First-principles data

With GGA-PBEsol, we obtain for Li9Sb2As (Cmcm, no. 63) an As–neighbour distance averaged over the 11 closest atoms of 2.771 Å.